Calculated properties

cubic HfZr$_3$CN$_3$ (Pm-3m), neutral N antisite on the C site, 32 atoms/cell by r2SCAN meta-GGA => average outward displacement of the defect's nearest neighbors 0.022 Å, maximum host-atom displacement Δr$_{max}$ 0.022 Å
cubic Mo (molybdenum) (Im-3m), Na on a lattice site, 1-in-32 replacement by DFT-LDA (remark: doubtful: it includes the strain energy of another functional's geometry) => substitutional energy 2.9 eV
tetragonal Mg$_5$In$_4$Al (P4/mmm), (110) slab, film thickness 6.8 Å by DFT-LDA => calculated E$_{gap}$ 0.0 eV
monoclinic PtCu$_5$ (Cm), neutral vacancy on the Cu sublattice (site 3 of 5), 36-atom cell, Cu-rich growth conditions by r2SCAN meta-GGA => formation enthalpy 1.1 eV
L12 NbRu$_3$, Ru-site Zr, 1-in-24 replacement by HSE06 hybrid DFT (remark: doubtful: it includes the strain energy of another functional's geometry) => substitutional energy 0.0 eV
BeZnS$_2$, film, in (11-20) orientation,, film thickness ~7 Å, {110}-oriented with respect to the parent cubic axes by HSE06 hybrid DFT => calculated E$_g$^dir 4.558 eV
trigonal RbFeS$_2$O$_8$ (P-3), O-site N (4-fold site), 1-in-24 replacement by r2SCAN+rVV10 (remark: not the ground state) => substitutional energy 5.5 eV
monoclinic Au$_4$In$_5$Sn$_3$ (Cm) by r2SCAN meta-GGA => near-Fermi-level density of states (DOS, window half-width ≈ 0.4 eV) 0.325 states/eV per atom